Calculated properties

* MnFeAl2 (Cmcm), neutral Mn vacancy, 32-atom cell, from the pure elements: MACE-MPA-0 (machine-learned potential) (remark: doubtful) formation energy 0.04 eV
* Al₃Co₂PdZr₃ (P31m, no. 157), neutral Al-on-Co antisite defect (Al_Co), 27 atoms per supercell, pure elements as reference: SevenNet-l3i5 (machine-learned potential) (remark: doubtful: it relaxed to a cell whose proportions differ from the given one's by over 8%) formation energy 0.15 eV
* AlCr₄V (F-43m, no. 216), neutral vanadium-on-Cr antisite defect, 24 atoms per supercell, pure elements as reference: r²SCAN formation energy -0.21 eV
* F₇IPb₄ (Cmcm, no. 63), neutral F-site vacancy (V_F) (11-fold site), 24 atoms per supercell, pure elements as reference: PBEsol formation energy 4.86 eV
* Bi₂PbPo₄ (R-3m, no. 166), neutral interstitial Bi (Biᵢ), 28 atoms per supercell, pure elements as reference: OFR2 (remark: doubtful: it includes the strain energy of another functional's geometry) formation energy 1.61 eV
* Al₉Mo₂Pt (R3, no. 146), neutral Al-on-Mo antisite defect (Al_Mo) (next to 9 Al and 3 Pt), 48 atoms per supercell, pure elements as reference: r2SCAN+D3(BJ)-ATM formation energy -0.76 eV
* CdHg₅Te₆ (P3m1, no. 156), neutral Te-site vacancy (V_Te) (site 4 of 6), 36 atoms per supercell, pure elements as reference: SevenNet-l3i5 (machine-learned potential) formation energy 1.23 eV
* FrNa₂P (Pmmn, no. 59), neutral P-site vacancy (V_P), 32 atoms per supercell, pure elements as reference: r2SCAN+D4 formation energy 2.85 eV
* ordered Ge₀.₂₅Si₀.₇₅ (Pmm2, no. 25), neutral Si-site vacancy (V_Si) (next to 1 Ge and 3 Si), supercell size: 32 atoms, chemical potential limit: Ge-rich: SCAN+rVV10 (remark: doubtful: it includes the strain energy of another functional's geometry) formation energy 3.83 eV
* C₂Mo₃N₂Zr (C2/m, no. 12), neutral Mo-on-N antisite defect (Mo_N), 32 atoms per supercell, pure elements as reference: HSE06 (remark: doubtful: it includes the strain energy of another functional's geometry) formation energy 7.50 eV
* AsPd₅Zr (P4/mmm, no. 123), neutral Zr-site vacancy (V_Zr), 28 atoms per supercell, pure elements as reference: r2SCAN+D3(BJ) formation energy 3.48 eV
* Ba₂GePt₆Sn (C2/m, no. 12), neutral Ge-on-Pt antisite defect (Ge_Pt) (site 2 of 2), 30 atoms per supercell, pure elements as reference: r²SCAN formation energy 0.96 eV
* HfO₈SiTi₂ (P2/m, no. 10), neutral O-site vacancy (V_O) (next to 2 Hf and 1 Ti), 48 atoms per supercell, pure elements as reference: SevenNet-l3i5 (machine-learned potential) formation energy 5.32 eV
* Hf₅S₅Se₃Te₂ (Cm, no. 8), neutral Te-on-Se antisite defect (Te_Se) (site 3 of 3), 30 atoms per supercell, pure elements as reference: HSE06+D3(BJ) (remark: doubtful: it includes the strain energy of another functional's geometry) formation energy 0.80 eV
* Al₂AsIn₂Sb₃ (P1, no. 1), neutral Al-on-As antisite defect (Al_As), 32 atoms per supercell, pure elements as reference: PBEsol formation energy 2.29 eV
* Hf3Ta2NbC6 (P-1), neutral O interstitial, 24-atom cell, from the pure elements: r²SCAN formation energy 1.83 eV
* PtZn₃ (C2/m, no. 12), neutral Zn-site vacancy (V_Zn) (site 2 of 3), supercell size: 32 atoms, chemical potential limit: Pt-rich: PBEsol formation energy 0.42 eV
* Ag₂BiPd₅ (C2/m, no. 12), neutral Bi-on-Ag antisite defect (Bi_Ag), 32 atoms per supercell, pure elements as reference: PBEsol formation energy -0.44 eV
* MgRuAs (Pnma), neutral O interstitial, 24-atom cell, from the pure elements: MACE-MPA-0 (machine-learned potential) formation energy -1.70 eV
* K$_5$AuO$_2$Te (P4/mmm, #123), neutral antisite tellurium on the gold sublattice, 36-atom cell, from the pure elements: r²SCAN formation energy 0.02 eV
* Ga₂SbY (P4/mmm, no. 123), neutral H interstitial (Hᵢ), 32 atoms per supercell, pure elements as reference: SevenNet-0 (machine-learned potential) formation energy 0.97 eV
* CaCr₂O₈Sr (I-4m2, no. 119), neutral F interstitial (Fᵢ), 36 atoms per supercell, pure elements as reference: r²SCAN formation energy 0.04 eV
* YWO4 (C2/c), neutral H interstitial, 24-atom cell, from the pure elements: BLYP (remark: doubtful: it includes the strain energy of another functional's geometry) formation energy 0.73 eV
* Cd₅Se₃Te₄Zn₂ (P1, no. 1), neutral F interstitial (Fᵢ), 28 atoms per supercell, pure elements as reference: vdW-DF3-opt1 (remark: doubtful: it includes the strain energy of another functional's geometry) formation energy -2.05 eV
* NaO₉Sr₂Ta₃ (P-3m1, no. 164), neutral Sr-on-Ta antisite defect (Sr_Ta) (site 1 of 2), 45 atoms per supercell, pure elements as reference: r²SCAN (remark: doubtful) formation energy 0.52 eV
* AgGaO₄Zn₂ (I-42m, no. 121), neutral Zn-site vacancy (V_Zn), 32 atoms per supercell, pure elements as reference: PBEsol formation energy 4.40 eV
* AuGaOY₄ (P2₁/m, no. 11), neutral Au-on-Ga antisite defect (Au_Ga), 28 atoms per supercell, pure elements as reference: GAM (remark: doubtful: it includes the strain energy of another functional's geometry) formation energy 0.22 eV
* B₁₂BaY (Fm-3m, no. 225), neutral B-site vacancy (V_B), 56 atoms per supercell, pure elements as reference: HSE06 (remark: doubtful: it includes the strain energy of another functional's geometry) formation energy 4.17 eV
* TiTaNb2C3 (R3m), neutral Ta-on-Ti antisite, 28-atom cell, from the pure elements: PET-OMAD-S (machine-learned potential) formation energy 0.24 eV
* ordered AlAs₀.₂₅Sb₀.₇₅ (I-42m, no. 121), neutral As-site vacancy (V_As), 32 atoms per supercell, pure elements as reference: HSE06 (remark: doubtful: it includes the strain energy of another functional's geometry) formation energy 4.33 eV
* ordered Sr₀.₇₅Ca₀.₂₅Al₂ (Cm, no. 8), neutral Sr-site vacancy (V_Sr) (next to 12 Al, 3 Ca and 1 Sr), 36 atoms per supercell, pure elements as reference: rev-vdW-DF2 (remark: doubtful: it includes the strain energy of another functional's geometry) formation energy 1.91 eV
* In2PAs (P3m1), neutral In-on-As antisite, 36-atom cell, from the pure elements: PBEsol formation energy 0.11 eV